Relaxed structures from a DFT study of the reaction O-SnMe3* + H2O → O-SnMe2(OH)* + CH4 (co-reactant's ligand exchange; following O-H* + SnMe4 → O-SnMe3* + CH4; the grafted Sn is bonded to one O of the surface) on hydroxylated rutile SnO2(110), with 4.7 terminal OH and 4.7 bridging OH per nm²

They can include metastable forms and reference structures, such as a clean host or a free molecule. Learned potentials proposed many of the starting structures, and made any amorphous part.

A slab (C2H30O109Sn49), relaxed in r2SCAN+rVV10 with the first 90 atoms held:
190
Lattice="11.7086 0 0 4.0184 10.9974 0 0 0 32.5" pbc="T T F"
H 0.828 0.143 6.003
H 3.453 1.976 6.006
H 6.062 3.806 6
H 8.692 5.643 6.003
H 11.317 7.475 6.007
H 13.927 9.304 6.001
O 2.922 1.295 6.444
O 5.537 3.125 6.444
O 8.164 4.962 6.444
O 10.786 6.794 6.445
O 13.402 8.622 6.445
O 4.319 10.459 6.444
H 6.565 1.755 6.693
H 9.187 3.588 6.692
H 11.807 5.422 6.694
H 2.718 7.256 6.695
H 5.341 9.089 6.694
H 7.963 10.921 6.693
O 7.095 1.01 7.107
O 9.716 2.843 7.107
O 12.337 4.676 7.109
O 3.249 6.51 7.108
O 5.871 8.343 7.108
O 8.492 10.176 7.108
O 9.669 0.12 8.24
O 12.29 1.953 8.241
O 3.202 3.786 8.242
O 5.824 5.618 8.24
O 8.445 7.452 8.241
O 11.066 9.284 8.242
Sn 2.659 1.777 8.392
Sn 5.279 3.61 8.392
Sn 7.901 5.443 8.391
Sn 10.522 7.275 8.392
Sn 13.143 9.109 8.392
Sn 4.056 10.942 8.392
Sn 8.5 1.793 8.464
Sn 11.122 3.626 8.466
Sn 2.034 5.459 8.466
Sn 4.655 7.292 8.465
Sn 7.277 9.125 8.466
Sn 9.898 10.958 8.466
O 4.719 1.633 8.638
O 7.339 3.466 8.635
O 9.961 5.299 8.638
O 12.582 7.132 8.638
O 3.494 8.965 8.635
O 6.116 10.798 8.637
O 7.262 0.776 9.745
O 9.883 2.609 9.745
O 12.504 4.442 9.746
O 3.417 6.274 9.746
O 6.038 8.107 9.745
O 8.659 9.94 9.746
O 11.658 0.071 10.449
O 5.192 3.738 10.449
O 7.813 5.57 10.449
O 2.571 1.904 10.45
O 10.434 7.403 10.45
O 13.056 9.236 10.45
Sn 1.314 0.911 11.747
O 5.114 1.058 11.712
Sn 3.936 2.744 11.747
O 7.735 2.891 11.712
Sn 6.556 4.577 11.747
O 10.356 4.724 11.713
Sn 9.178 6.41 11.747
O 12.977 6.557 11.713
Sn 11.799 8.243 11.747
O 3.89 8.39 11.713
Sn 14.42 10.076 11.748
O 6.511 10.223 11.714
Sn 7.173 0.904 11.802
Sn 9.794 2.737 11.802
Sn 12.415 4.57 11.802
Sn 3.328 6.403 11.802
Sn 5.949 8.236 11.802
Sn 8.57 10.069 11.802
O 9.226 0.759 11.857
O 11.847 2.592 11.857
O 2.76 4.425 11.858
O 5.381 6.258 11.858
O 8.002 8.091 11.858
O 10.623 9.924 11.857
O 2.657 1.782 13.054
O 5.278 3.615 13.054
O 7.899 5.448 13.054
O 10.52 7.28 13.054
O 13.141 9.114 13.054
O 4.054 10.947 13.054
O 7.128 0.967 13.85
O 9.746 2.799 13.846
O 12.367 4.638 13.845
O 3.28 6.472 13.845
O 5.905 8.305 13.847
O 8.529 10.133 13.851
Sn 11.702 0.018 15.099
O 9.646 0.163 15.06
Sn 2.612 1.849 15.099
O 12.266 1.998 15.054
Sn 5.232 3.681 15.106
O 3.178 3.828 15.053
Sn 7.848 5.514 15.106
O 5.796 5.661 15.051
Sn 4.624 7.344 15.15
Sn 10.471 7.345 15.097
O 8.417 7.495 15.06
Sn 13.095 9.179 15.096
O 11.039 9.326 15.056
Sn 5.847 0.01 15.161
O 4.671 1.696 15.186
Sn 8.465 1.841 15.156
O 7.288 3.527 15.185
Sn 11.084 3.677 15.15
O 9.905 5.361 15.178
Sn 13.709 5.509 15.152
O 12.531 7.194 15.181
O 3.446 9.029 15.183
Sn 7.248 9.181 15.158
O 6.069 10.862 15.173
O 9.811 2.705 16.449
O 12.443 4.523 16.444
O 3.364 6.355 16.446
O 5.986 8.192 16.447
O 7.197 0.865 16.462
O 8.593 10.048 16.47
O 10.386 7.448 17.148
O 13.018 9.288 17.148
O 11.657 0.122 17.153
O 2.556 1.941 17.154
O 5.158 3.778 17.164
O 7.76 5.61 17.169
O 10.297 4.779 18.268
O 12.929 6.618 18.274
O 3.845 8.443 18.267
O 6.475 10.277 18.306
O 5.107 1.128 18.425
Sn 3.893 2.795 18.448
O 7.666 2.923 18.366
Sn 9.139 6.451 18.434
Sn 11.767 8.275 18.416
Sn 14.409 10.115 18.407
Sn 7.16 0.936 18.525
Sn 1.302 0.961 18.452
Sn 9.748 2.801 18.508
Sn 6.513 4.609 18.469
Sn 12.358 4.638 18.5
Sn 3.284 6.464 18.504
Sn 5.909 8.299 18.5
Sn 8.525 10.151 18.54
O 9.251 0.791 18.559
O 11.819 2.627 18.633
O 2.71 4.476 18.62
O 5.361 6.304 18.633
O 10.596 9.931 18.608
O 7.981 8.126 18.658
O 2.66 1.772 19.776
O 5.188 3.71 19.782
O 7.932 5.403 19.812
O 10.551 7.237 19.789
O 13.163 9.099 19.787
O 4.092 10.894 19.803
H 8.463 4.663 20.222
H 11.081 6.485 20.194
H 13.691 8.358 20.205
H 4.613 10.133 20.193
O 7.284 1.001 20.544
O 9.529 3.251 20.471
O 12.073 5.108 20.451
O 3.028 6.954 20.456
O 5.621 8.727 20.463
O 8.299 10.428 20.542
H 5.317 3.115 20.627
H 7.563 0.129 20.848
H 5.051 8.043 20.848
H 8.98 2.564 20.88
H 11.491 4.445 20.852
H 2.483 6.286 20.896
H 7.782 9.678 20.873
H 5.873 1.444 21.342
Sn 3.282 1.413 21.718
O 5.166 2.059 21.66
H 2.918 4.075 21.843
H 6.079 10.069 22.334
H 1.42 3.299 22.394
C 2.507 3.271 22.455
C 6.664 10.77 22.927
H 7.551 10.266 23.31
H 2.818 3.411 23.491
H 2.051 0.165 23.75

A slab (C2H30O109Sn49), relaxed in r2SCAN+rVV10 with the first 90 atoms held:
190
Lattice="11.7086 0 0 4.0184 10.9974 0 0 0 32.5" pbc="T T F"
H 0.828 0.143 6.003
H 3.453 1.976 6.006
H 6.062 3.806 6
H 8.692 5.643 6.003
H 11.317 7.475 6.007
H 13.927 9.304 6.001
O 2.922 1.295 6.444
O 5.537 3.125 6.444
O 8.164 4.962 6.444
O 10.786 6.794 6.445
O 13.402 8.622 6.445
O 4.319 10.459 6.444
H 6.565 1.755 6.693
H 9.187 3.588 6.692
H 11.807 5.422 6.694
H 2.718 7.256 6.695
H 5.341 9.089 6.694
H 7.963 10.921 6.693
O 7.095 1.01 7.107
O 9.716 2.843 7.107
O 12.337 4.676 7.109
O 3.249 6.51 7.108
O 5.871 8.343 7.108
O 8.492 10.176 7.108
O 9.669 0.12 8.24
O 12.29 1.953 8.241
O 3.202 3.786 8.242
O 5.824 5.618 8.24
O 8.445 7.452 8.241
O 11.066 9.284 8.242
Sn 2.659 1.777 8.392
Sn 5.279 3.61 8.392
Sn 7.901 5.443 8.391
Sn 10.522 7.275 8.392
Sn 13.143 9.109 8.392
Sn 4.056 10.942 8.392
Sn 8.5 1.793 8.464
Sn 11.122 3.626 8.466
Sn 2.034 5.459 8.466
Sn 4.655 7.292 8.465
Sn 7.277 9.125 8.466
Sn 9.898 10.958 8.466
O 4.719 1.633 8.638
O 7.339 3.466 8.635
O 9.961 5.299 8.638
O 12.582 7.132 8.638
O 3.494 8.965 8.635
O 6.116 10.798 8.637
O 7.262 0.776 9.745
O 9.883 2.609 9.745
O 12.504 4.442 9.746
O 3.417 6.274 9.746
O 6.038 8.107 9.745
O 8.659 9.94 9.746
O 11.658 0.071 10.449
O 5.192 3.738 10.449
O 7.813 5.57 10.449
O 2.571 1.904 10.45
O 10.434 7.403 10.45
O 13.056 9.236 10.45
Sn 1.314 0.911 11.747
O 5.114 1.058 11.712
Sn 3.936 2.744 11.747
O 7.735 2.891 11.712
Sn 6.556 4.577 11.747
O 10.356 4.724 11.713
Sn 9.178 6.41 11.747
O 12.977 6.557 11.713
Sn 11.799 8.243 11.747
O 3.89 8.39 11.713
Sn 14.42 10.076 11.748
O 6.511 10.223 11.714
Sn 7.173 0.904 11.802
Sn 9.794 2.737 11.802
Sn 12.415 4.57 11.802
Sn 3.328 6.403 11.802
Sn 5.949 8.236 11.802
Sn 8.57 10.069 11.802
O 9.226 0.759 11.857
O 11.847 2.592 11.857
O 2.76 4.425 11.858
O 5.381 6.258 11.858
O 8.002 8.091 11.858
O 10.623 9.924 11.857
O 2.657 1.782 13.054
O 5.278 3.615 13.054
O 7.899 5.448 13.054
O 10.52 7.28 13.054
O 13.141 9.114 13.054
O 4.054 10.947 13.054
O 9.743 2.803 13.847
O 12.367 4.64 13.846
O 3.279 6.473 13.845
O 5.907 8.305 13.847
O 7.124 0.968 13.852
O 8.526 10.138 13.853
O 12.268 1.998 15.049
O 3.175 3.828 15.048
O 11.041 9.328 15.049
Sn 11.697 0.021 15.102
O 9.642 0.164 15.059
Sn 2.612 1.848 15.101
Sn 5.228 3.681 15.1
Sn 11.088 3.677 15.15
Sn 7.85 5.515 15.093
O 5.793 5.661 15.053
Sn 4.621 7.347 15.146
Sn 10.474 7.35 15.099
O 8.42 7.496 15.053
Sn 13.094 9.182 15.099
Sn 5.846 0.009 15.166
O 4.668 1.696 15.192
Sn 8.459 1.843 15.16
O 7.284 3.53 15.178
O 9.911 5.364 15.184
Sn 13.71 5.51 15.15
O 12.532 7.195 15.185
O 3.443 9.032 15.182
Sn 7.249 9.18 15.161
O 6.066 10.862 15.187
O 9.834 2.682 16.441
O 3.36 6.358 16.447
O 5.972 8.201 16.444
O 7.192 0.863 16.469
O 12.457 4.516 16.451
O 8.6 10.034 16.473
O 7.766 5.623 17.14
O 11.634 0.138 17.161
O 2.544 1.955 17.162
O 5.138 3.781 17.161
O 10.398 7.475 17.153
O 13.016 9.294 17.154
O 7.687 2.956 18.225
O 10.311 4.785 18.248
O 12.928 6.616 18.301
O 3.843 8.457 18.265
O 6.477 10.291 18.333
O 5.055 1.096 18.409
Sn 6.525 4.623 18.42
Sn 9.147 6.448 18.414
Sn 11.77 8.294 18.441
Sn 14.391 10.13 18.423
Sn 1.296 0.967 18.455
Sn 7.129 0.981 18.541
Sn 3.899 2.786 18.454
Sn 9.739 2.811 18.492
Sn 12.37 4.632 18.507
Sn 3.28 6.482 18.501
Sn 5.9 8.303 18.495
Sn 8.534 10.106 18.549
O 9.209 0.801 18.643
O 11.805 2.626 18.64
O 5.354 6.295 18.636
O 7.958 8.091 18.573
O 10.622 9.972 18.648
O 2.741 4.485 18.669
O 2.618 1.859 19.793
O 5.312 3.6 19.803
O 7.932 5.405 19.78
O 10.542 7.239 19.787
O 13.181 9.085 19.794
O 4.085 10.902 19.802
H 5.88 2.878 20.213
H 8.465 4.658 20.189
H 11.063 6.497 20.204
H 13.716 8.348 20.209
H 4.609 10.147 20.196
O 9.484 3.287 20.447
O 7.028 1.599 20.46
O 12.049 5.036 20.469
O 3.071 6.983 20.46
O 5.642 8.728 20.463
O 8.391 10.072 20.544
H 8.874 2.64 20.84
H 11.389 4.406 20.801
H 7.701 9.44 20.793
H 2.588 6.299 20.94
H 5.074 8.047 20.856
H 6.411 1.143 21.056
H 4.629 0.314 21.6
Sn 2.869 1.936 21.832
H 3.795 4.428 21.75
O 4.684 1.211 22.018
H 2.036 4.47 22.102
H 5.666 10.588 22.25
H 0.418 0.881 22.292
C 2.987 3.993 22.338
C 1.417 0.592 22.611
H 3.21 4.09 23.399
H 1.482 0.613 23.699

A slab (C2H30O109Sn49), relaxed in r2SCAN+rVV10 with the first 90 atoms held:
190
Lattice="11.7086 0 0 4.0184 10.9974 0 0 0 32.5" pbc="T T F"
H 0.828 0.143 6.003
H 3.453 1.976 6.006
H 6.062 3.806 6
H 8.692 5.643 6.003
H 11.317 7.475 6.007
H 13.927 9.304 6.001
O 2.922 1.295 6.444
O 5.537 3.125 6.444
O 8.164 4.962 6.444
O 10.786 6.794 6.445
O 13.402 8.622 6.445
O 4.319 10.459 6.444
H 6.565 1.755 6.693
H 9.187 3.588 6.692
H 11.807 5.422 6.694
H 2.718 7.256 6.695
H 5.341 9.089 6.694
H 7.963 10.921 6.693
O 7.095 1.01 7.107
O 9.716 2.843 7.107
O 12.337 4.676 7.109
O 3.249 6.51 7.108
O 5.871 8.343 7.108
O 8.492 10.176 7.108
O 9.669 0.12 8.24
O 12.29 1.953 8.241
O 3.202 3.786 8.242
O 5.824 5.618 8.24
O 8.445 7.452 8.241
O 11.066 9.284 8.242
Sn 2.659 1.777 8.392
Sn 5.279 3.61 8.392
Sn 7.901 5.443 8.391
Sn 10.522 7.275 8.392
Sn 13.143 9.109 8.392
Sn 4.056 10.942 8.392
Sn 8.5 1.793 8.464
Sn 11.122 3.626 8.466
Sn 2.034 5.459 8.466
Sn 4.655 7.292 8.465
Sn 7.277 9.125 8.466
Sn 9.898 10.958 8.466
O 4.719 1.633 8.638
O 7.339 3.466 8.635
O 9.961 5.299 8.638
O 12.582 7.132 8.638
O 3.494 8.965 8.635
O 6.116 10.798 8.637
O 7.262 0.776 9.745
O 9.883 2.609 9.745
O 12.504 4.442 9.746
O 3.417 6.274 9.746
O 6.038 8.107 9.745
O 8.659 9.94 9.746
O 11.658 0.071 10.449
O 5.192 3.738 10.449
O 7.813 5.57 10.449
O 2.571 1.904 10.45
O 10.434 7.403 10.45
O 13.056 9.236 10.45
Sn 1.314 0.911 11.747
O 5.114 1.058 11.712
Sn 3.936 2.744 11.747
O 7.735 2.891 11.712
Sn 6.556 4.577 11.747
O 10.356 4.724 11.713
Sn 9.178 6.41 11.747
O 12.977 6.557 11.713
Sn 11.799 8.243 11.747
O 3.89 8.39 11.713
Sn 14.42 10.076 11.748
O 6.511 10.223 11.714
Sn 7.173 0.904 11.802
Sn 9.794 2.737 11.802
Sn 12.415 4.57 11.802
Sn 3.328 6.403 11.802
Sn 5.949 8.236 11.802
Sn 8.57 10.069 11.802
O 9.226 0.759 11.857
O 11.847 2.592 11.857
O 2.76 4.425 11.858
O 5.381 6.258 11.858
O 8.002 8.091 11.858
O 10.623 9.924 11.857
O 2.657 1.782 13.054
O 5.278 3.615 13.054
O 7.899 5.448 13.054
O 10.52 7.28 13.054
O 13.141 9.114 13.054
O 4.054 10.947 13.054
O 7.122 0.969 13.848
O 9.746 2.807 13.846
O 12.366 4.639 13.848
O 3.28 6.473 13.846
O 5.906 8.308 13.85
O 8.522 10.137 13.853
O 9.644 0.167 15.048
O 3.174 3.829 15.049
O 8.418 7.494 15.049
Sn 11.696 0.018 15.098
Sn 2.611 1.849 15.096
Sn 8.464 1.846 15.149
O 12.265 1.996 15.05
Sn 5.228 3.685 15.101
Sn 7.851 5.517 15.102
O 5.799 5.664 15.052
Sn 4.625 7.348 15.149
Sn 10.471 7.348 15.1
Sn 13.093 9.184 15.095
O 11.038 9.327 15.054
Sn 5.84 0.009 15.166
O 4.668 1.698 15.185
O 7.287 3.533 15.187
Sn 11.088 3.676 15.154
O 9.909 5.362 15.191
Sn 13.708 5.512 15.155
O 12.53 7.197 15.18
O 3.445 9.031 15.181
Sn 7.247 9.178 15.165
O 6.063 10.861 15.192
O 7.2 0.868 16.449
O 3.375 6.351 16.44
O 9.823 2.693 16.451
O 12.448 4.515 16.453
O 5.985 8.192 16.46
O 8.595 10.024 16.475
O 13.019 9.306 17.143
O 11.621 0.136 17.158
O 2.537 1.953 17.15
O 5.144 3.794 17.158
O 7.768 5.635 17.165
O 10.378 7.462 17.155
O 12.928 6.628 18.204
O 5.049 1.117 18.301
O 7.682 2.951 18.28
O 10.307 4.784 18.319
O 3.844 8.458 18.258
O 6.473 10.287 18.349
Sn 1.286 0.965 18.426
Sn 3.892 2.787 18.441
Sn 6.518 4.621 18.432
Sn 9.147 6.456 18.446
Sn 11.772 8.29 18.416
Sn 14.386 10.125 18.429
Sn 7.122 0.969 18.501
Sn 9.742 2.804 18.51
Sn 12.372 4.65 18.512
Sn 3.273 6.484 18.491
Sn 5.904 8.302 18.518
O 9.198 0.791 18.637
O 11.808 2.638 18.642
O 2.749 4.478 18.63
O 10.622 9.964 18.594
Sn 8.529 10.141 18.557
O 5.351 6.292 18.663
O 7.971 8.118 18.676
O 2.593 1.841 19.775
O 5.313 3.558 19.8
O 7.926 5.396 19.808
O 10.558 7.251 19.794
O 13.177 9.072 19.785
O 4.083 10.918 19.81
H 5.848 2.8 20.186
H 8.445 4.663 20.232
H 11.095 6.517 20.22
H 13.712 8.321 20.187
H 4.599 10.146 20.192
O 12.241 5.242 20.435
O 2.963 6.922 20.445
O 6.85 1.423 20.46
O 9.479 3.129 20.489
O 5.562 8.719 20.469
O 8.539 10.45 20.536
H 6.286 0.729 20.842
H 8.823 2.49 20.812
H 13.981 6.307 20.756
H 4.981 8.041 20.845
H 12.115 4.476 21.042
H 8.266 9.647 20.995
H 11.427 2.526 21.459
H 3.553 4.361 21.731
Sn 2.257 2.015 21.777
O 12.213 2.947 21.837
H 6.066 10.322 21.926
C 3.559 3.546 22.452
H 4.575 3.173 22.565
C 2.083 0.105 22.684
H 1.172 0.1 23.281
H 6.968 10.948 23.326
H 3.185 3.897 23.413

A slab (C2H30O109Sn49), relaxed in r2SCAN+rVV10 with the first 90 atoms held:
190
Lattice="11.7086 0 0 4.0184 10.9974 0 0 0 32.5" pbc="T T F"
H 0.828 0.143 6.003
H 3.453 1.976 6.006
H 6.062 3.806 6
H 8.692 5.643 6.003
H 11.317 7.475 6.007
H 13.927 9.304 6.001
O 2.922 1.295 6.444
O 5.537 3.125 6.444
O 8.164 4.962 6.444
O 10.786 6.794 6.445
O 13.402 8.622 6.445
O 4.319 10.459 6.444
H 6.565 1.755 6.693
H 9.187 3.588 6.692
H 11.807 5.422 6.694
H 2.718 7.256 6.695
H 5.341 9.089 6.694
H 7.963 10.921 6.693
O 7.095 1.01 7.107
O 9.716 2.843 7.107
O 12.337 4.676 7.109
O 3.249 6.51 7.108
O 5.871 8.343 7.108
O 8.492 10.176 7.108
O 9.669 0.12 8.24
O 12.29 1.953 8.241
O 3.202 3.786 8.242
O 5.824 5.618 8.24
O 8.445 7.452 8.241
O 11.066 9.284 8.242
Sn 2.659 1.777 8.392
Sn 5.279 3.61 8.392
Sn 7.901 5.443 8.391
Sn 10.522 7.275 8.392
Sn 13.143 9.109 8.392
Sn 4.056 10.942 8.392
Sn 8.5 1.793 8.464
Sn 11.122 3.626 8.466
Sn 2.034 5.459 8.466
Sn 4.655 7.292 8.465
Sn 7.277 9.125 8.466
Sn 9.898 10.958 8.466
O 4.719 1.633 8.638
O 7.339 3.466 8.635
O 9.961 5.299 8.638
O 12.582 7.132 8.638
O 3.494 8.965 8.635
O 6.116 10.798 8.637
O 7.262 0.776 9.745
O 9.883 2.609 9.745
O 12.504 4.442 9.746
O 3.417 6.274 9.746
O 6.038 8.107 9.745
O 8.659 9.94 9.746
O 11.658 0.071 10.449
O 5.192 3.738 10.449
O 7.813 5.57 10.449
O 2.571 1.904 10.45
O 10.434 7.403 10.45
O 13.056 9.236 10.45
Sn 1.314 0.911 11.747
O 5.114 1.058 11.712
Sn 3.936 2.744 11.747
O 7.735 2.891 11.712
Sn 6.556 4.577 11.747
O 10.356 4.724 11.713
Sn 9.178 6.41 11.747
O 12.977 6.557 11.713
Sn 11.799 8.243 11.747
O 3.89 8.39 11.713
Sn 14.42 10.076 11.748
O 6.511 10.223 11.714
Sn 7.173 0.904 11.802
Sn 9.794 2.737 11.802
Sn 12.415 4.57 11.802
Sn 3.328 6.403 11.802
Sn 5.949 8.236 11.802
Sn 8.57 10.069 11.802
O 9.226 0.759 11.857
O 11.847 2.592 11.857
O 2.76 4.425 11.858
O 5.381 6.258 11.858
O 8.002 8.091 11.858
O 10.623 9.924 11.857
O 2.657 1.782 13.054
O 5.278 3.615 13.054
O 7.899 5.448 13.054
O 10.52 7.28 13.054
O 13.141 9.114 13.054
O 4.054 10.947 13.054
O 7.124 0.969 13.846
O 9.747 2.805 13.845
O 12.369 4.638 13.845
O 3.287 6.471 13.848
O 5.906 8.302 13.852
O 8.522 10.13 13.85
O 9.643 0.163 15.05
Sn 11.697 0.015 15.103
Sn 2.611 1.848 15.098
Sn 8.465 1.843 15.148
O 12.265 1.995 15.056
Sn 5.229 3.679 15.103
O 3.176 3.83 15.054
Sn 7.851 5.514 15.099
Sn 13.712 5.515 15.149
O 5.796 5.659 15.058
Sn 10.475 7.348 15.097
O 8.42 7.494 15.056
Sn 13.097 9.182 15.103
O 11.041 9.329 15.058
Sn 5.841 0.008 15.154
O 4.667 1.695 15.176
O 7.287 3.528 15.182
Sn 11.089 3.677 15.152
O 9.91 5.361 15.18
O 12.534 7.198 15.176
Sn 4.627 7.345 15.159
O 3.446 9.028 15.182
Sn 7.243 9.174 15.166
O 6.065 10.86 15.188
O 7.196 0.863 16.445
O 9.825 2.688 16.444
O 12.452 4.529 16.443
O 3.355 6.372 16.453
O 5.977 8.197 16.468
O 8.589 10.04 16.464
O 10.409 7.455 17.147
O 11.627 0.113 17.159
O 2.545 1.944 17.156
O 5.146 3.766 17.163
O 7.769 5.622 17.151
O 13.041 9.289 17.162
O 5.058 1.106 18.324
O 7.688 2.944 18.283
O 10.306 4.781 18.27
O 12.935 6.62 18.273
Sn 1.283 0.964 18.429
Sn 6.524 4.608 18.427
Sn 9.154 6.449 18.42
Sn 11.774 8.291 18.427
O 3.874 8.458 18.363
O 6.454 10.265 18.383
Sn 7.129 0.964 18.498
Sn 3.893 2.778 18.455
Sn 9.754 2.796 18.501
Sn 12.369 4.645 18.496
Sn 3.284 6.472 18.511
Sn 5.929 8.271 18.539
Sn 8.52 10.138 18.532
Sn 14.401 10.123 18.46
O 9.192 0.792 18.623
O 11.824 2.655 18.606
O 5.346 6.259 18.604
O 8.008 8.122 18.597
O 10.614 9.959 18.623
O 2.738 4.468 18.652
O 11.678 0.076 19.768
O 2.646 1.782 19.782
O 5.313 3.554 19.815
O 7.929 5.403 19.786
O 10.55 7.248 19.789
O 13.172 9.071 19.807
H 5.855 2.8 20.192
H 8.457 4.665 20.202
H 11.086 6.503 20.197
H 13.701 8.329 20.22
O 6.888 1.414 20.463
O 9.519 3.254 20.461
O 12.101 5.127 20.452
O 3.028 6.908 20.473
O 5.919 8.327 20.545
O 8.409 10.385 20.537
H 4.46 10.775 20.63
H 6.373 0.702 20.87
H 8.975 2.574 20.885
H 11.534 4.464 20.871
H 2.459 6.237 20.878
H 5.205 7.763 20.875
H 8.235 9.52 20.931
H 5.869 9.763 21.361
O 5.515 10.617 21.726
Sn 2.625 1.249 21.757
H 11.925 2.424 21.84
H 5.137 2.018 22.342
C 1.11 2.583 22.447
H 1.434 3.618 22.355
C 4.453 1.334 22.843
H 4.898 0.345 22.899
H 0.878 2.361 23.488
H 4.227 1.716 23.837

A slab (C2H30O109Sn49), relaxed in r2SCAN+rVV10 with the first 90 atoms held:
190
Lattice="11.7086 0 0 4.0184 10.9974 0 0 0 32.5" pbc="T T F"
H 0.828 0.143 6.003
H 3.453 1.976 6.006
H 6.062 3.806 6
H 8.692 5.643 6.003
H 11.317 7.475 6.007
H 13.927 9.304 6.001
O 2.922 1.295 6.444
O 5.537 3.125 6.444
O 8.164 4.962 6.444
O 10.786 6.794 6.445
O 13.402 8.622 6.445
O 4.319 10.459 6.444
H 6.565 1.755 6.693
H 9.187 3.588 6.692
H 11.807 5.422 6.694
H 2.718 7.256 6.695
H 5.341 9.089 6.694
H 7.963 10.921 6.693
O 7.095 1.01 7.107
O 9.716 2.843 7.107
O 12.337 4.676 7.109
O 3.249 6.51 7.108
O 5.871 8.343 7.108
O 8.492 10.176 7.108
O 9.669 0.12 8.24
O 12.29 1.953 8.241
O 3.202 3.786 8.242
O 5.824 5.618 8.24
O 8.445 7.452 8.241
O 11.066 9.284 8.242
Sn 2.659 1.777 8.392
Sn 5.279 3.61 8.392
Sn 7.901 5.443 8.391
Sn 10.522 7.275 8.392
Sn 13.143 9.109 8.392
Sn 4.056 10.942 8.392
Sn 8.5 1.793 8.464
Sn 11.122 3.626 8.466
Sn 2.034 5.459 8.466
Sn 4.655 7.292 8.465
Sn 7.277 9.125 8.466
Sn 9.898 10.958 8.466
O 4.719 1.633 8.638
O 7.339 3.466 8.635
O 9.961 5.299 8.638
O 12.582 7.132 8.638
O 3.494 8.965 8.635
O 6.116 10.798 8.637
O 7.262 0.776 9.745
O 9.883 2.609 9.745
O 12.504 4.442 9.746
O 3.417 6.274 9.746
O 6.038 8.107 9.745
O 8.659 9.94 9.746
O 11.658 0.071 10.449
O 5.192 3.738 10.449
O 7.813 5.57 10.449
O 2.571 1.904 10.45
O 10.434 7.403 10.45
O 13.056 9.236 10.45
Sn 1.314 0.911 11.747
O 5.114 1.058 11.712
Sn 3.936 2.744 11.747
O 7.735 2.891 11.712
Sn 6.556 4.577 11.747
O 10.356 4.724 11.713
Sn 9.178 6.41 11.747
O 12.977 6.557 11.713
Sn 11.799 8.243 11.747
O 3.89 8.39 11.713
Sn 14.42 10.076 11.748
O 6.511 10.223 11.714
Sn 7.173 0.904 11.802
Sn 9.794 2.737 11.802
Sn 12.415 4.57 11.802
Sn 3.328 6.403 11.802
Sn 5.949 8.236 11.802
Sn 8.57 10.069 11.802
O 9.226 0.759 11.857
O 11.847 2.592 11.857
O 2.76 4.425 11.858
O 5.381 6.258 11.858
O 8.002 8.091 11.858
O 10.623 9.924 11.857
O 2.657 1.782 13.054
O 5.278 3.615 13.054
O 7.899 5.448 13.054
O 10.52 7.28 13.054
O 13.141 9.114 13.054
O 4.054 10.947 13.054
O 9.746 2.799 13.846
O 12.367 4.638 13.845
O 3.279 6.472 13.845
O 5.905 8.305 13.847
O 7.128 0.967 13.85
O 8.529 10.133 13.851
Sn 11.702 0.018 15.099
O 9.646 0.163 15.06
Sn 2.612 1.849 15.099
O 12.265 1.998 15.054
Sn 5.231 3.681 15.106
O 3.178 3.828 15.053
Sn 7.848 5.514 15.106
O 5.797 5.661 15.051
Sn 4.624 7.344 15.15
Sn 10.471 7.345 15.097
O 8.417 7.495 15.06
Sn 13.095 9.18 15.096
O 11.039 9.326 15.056
Sn 5.847 0.01 15.16
O 4.671 1.696 15.186
Sn 8.466 1.842 15.157
O 7.288 3.527 15.186
Sn 11.084 3.677 15.15
O 9.905 5.361 15.178
Sn 13.709 5.509 15.152
O 12.53 7.194 15.181
O 3.446 9.029 15.183
Sn 7.247 9.181 15.158
O 6.069 10.862 15.173
O 12.443 4.523 16.444
O 3.364 6.354 16.446
O 5.986 8.191 16.447
O 7.197 0.864 16.462
O 9.812 2.705 16.45
O 8.594 10.048 16.469
O 10.385 7.449 17.148
O 13.017 9.29 17.148
O 11.656 0.123 17.153
O 2.555 1.942 17.154
O 5.158 3.778 17.164
O 7.76 5.611 17.169
O 10.299 4.78 18.272
O 12.929 6.619 18.271
O 3.845 8.444 18.266
O 6.474 10.276 18.305
O 5.106 1.128 18.422
Sn 3.892 2.794 18.447
O 7.666 2.924 18.36
Sn 9.139 6.451 18.435
Sn 11.766 8.276 18.416
Sn 14.409 10.115 18.407
Sn 7.159 0.937 18.525
Sn 1.301 0.962 18.451
Sn 9.748 2.802 18.51
Sn 6.513 4.609 18.468
Sn 12.359 4.638 18.5
Sn 3.284 6.465 18.503
Sn 5.909 8.299 18.5
Sn 8.524 10.151 18.539
O 9.251 0.791 18.56
O 11.819 2.629 18.636
O 2.71 4.476 18.619
O 5.361 6.304 18.633
O 10.595 9.932 18.609
O 7.981 8.127 18.659
O 2.662 1.767 19.773
O 5.188 3.708 19.781
O 7.931 5.403 19.812
O 10.55 7.239 19.79
O 13.162 9.1 19.788
O 4.092 10.895 19.804
H 8.462 4.661 20.221
H 11.08 6.49 20.197
H 13.689 8.359 20.205
H 4.613 10.133 20.193
O 7.281 1.009 20.543
O 9.517 3.248 20.471
O 12.088 5.116 20.452
O 3.028 6.954 20.456
O 5.619 8.727 20.463
O 8.296 10.431 20.542
H 5.312 3.117 20.628
H 7.58 0.144 20.849
H 5.047 8.045 20.847
H 8.96 2.562 20.871
H 11.528 4.446 20.871
H 2.482 6.286 20.894
H 7.784 9.68 20.875
H 5.865 1.447 21.348
Sn 3.278 1.395 21.716
O 5.156 2.06 21.664
H 2.755 4.043 21.792
H 6.075 10.054 22.354
H 1.364 3.184 22.478
C 2.452 3.233 22.454
C 6.673 10.753 22.936
H 7.561 10.245 23.308
H 2.827 3.424 23.46
H 2.074 0.154 23.767
